r²SCAN gives Na₃AcO₃ [Pm3̄m, cubic] a calculated least direct gap with spin-orbit coupling of 0.41 eV.
HSE06 gives LiAg₂NpCl₈ [P2/m, monoclinic] a calculated band gap of 0.1 eV.
r²SCAN gives B1 cesium fluoride a calculated least direct gap of 6.23 eV.
r²SCAN predicts that the Mössbauer hyperfine parameters of 193Ir in Mg₈Ir₂Pt [Immm, orthorhombic] has an isomer shift against Ir metal (Ir) of 1.07 mm/s.
r2SCAN+rVV10 predicts that La₂MgCoTe [P4/mmm, tetragonal] has a states at Fermi level with spin-orbit coupling of 0.45 per eV per atom.
r²SCAN predicts that CaAgZnF6 [P42nm] has an energy above hull of 75 meV/atom, a cohesive energy of 3.95 eV/atom and a density of 4.35 g/cm³.
r²SCAN predicts that LaYAl [P6̄m2, hexagonal] (remark: metallic, and in good metals electrons carry most of the heat) has a bulk over shear modulus of 1.61, a longitudinal sound speed of 4.18 km/s, a transverse sound speed of 2.44 km/s, a mean sound speed of 2.70 km/s, a Debye temperature of 263 K and a minimum lattice thermal conductivity of 0.54 W/(m K).
HSE06 gives ordered Cs₀.₂₅K₀.₇₅Au [R3̄m, rhombohedral] (remark: HSE06's gap comes out well under the semilocal one, so its electrons may have settled in another state) a calculated band gap of 0.0 eV.